With r2SCAN, we obtain for the (221) facet of Ge6PdY2 in #12 an E_vac − EF of 4.11 eV.
Calculations on the (170) facet of B3CoV in #63 (without spin polarization) with r2SCAN yield an E_vac − EF of 4.87 eV.
Calculations on the (010) facet of Cu2NiTi in #59 (without spin polarization) with r2SCAN yield an E_vac − EF of 4.73 eV.
Calculations on the (001) facet of Sn2Zr in #63 with r2SCAN yield an E_vac − EF of 4.08 eV.
Calculations on the (31-2) facet of N18Na8Ta9 in #12 with r2SCAN yield an E_vac − EF of 3.49 eV.
Calculations on the (001) facet of GeNNb2 in #63 with r2SCAN yield an E_vac − EF of 3.87 eV.
With r2SCAN, we obtain for the (10-10) facet of InPt in #194 an E_vac − EF of 4.08 eV.
With r2SCAN, we obtain for the (001) facet of Ga2Ir3Se4 in #14 an E_vac − EF of 4.49 eV.
Calculations on the (110) facet of Cu3SSe2 in #63 with r2SCAN yield an E_vac − EF of 5.28 eV.
With r2SCAN, we obtain for the (111) surface of TiSi in Cmcm an E_vac − EF of 4.46 eV.
With r2SCAN, we obtain for the (021) facet of IrYZn in #63 an E_vac − EF of 3.03 eV.
With r2SCAN, we obtain for the (0001) surface of Mo3N3H in P-3m1 an E_vac − EF of 4.67 eV.
Calculations on the (100) facet of cubic Laves phase PrPt2 with r2SCAN yield an E_vac − EF of 3.14 eV.
With r2SCAN, we obtain for the (151) facet of AcGePb in #63 an E_vac − EF of 3.03 eV.
Calculations on the (331) surface of YHfIr2 in Fm-3m with r2SCAN yield an E_vac − EF of 3.45 eV.
With r2SCAN+U+rVV10, we obtain for the (211) facet of Cu2HgO4 in #88 an E_vac − EF of 6.28 eV.
Calculations on the (0001) facet of As17Ni20Te8 in #164 (without spin polarization) with r2SCAN yield an E_vac − EF of 4.40 eV.
Calculations on the (210) facet of NiOsTa6 in #200 (without spin polarization) with r2SCAN yield an E_vac − EF of 4.36 eV.
With r2SCAN, we obtain for the (0001) facet of Sn3Th2Y3 in #193 an E_vac − EF of 3.01 eV.
With r2SCAN, we obtain for the (010) facet of IrReRu2 in #63 an E_vac − EF of 4.68 eV.
Calculations on the (2-1-12) facet of P9U2Zr6 in #162 with r2SCAN yield an E_vac − EF of 3.89 eV.
With r2SCAN, we obtain for the (11-20) facet of PdSn in #194 an E_vac − EF of 4.48 eV.
With r2SCAN, we obtain for the (011) surface of Y3Ni2RhAs3 in Cmcm (no spin) an E_vac − EF of 3.85 eV.
Calculations on the (010) facet of IrNiO4 in #65 with r2SCAN yield an E_vac − EF of 6.83 eV.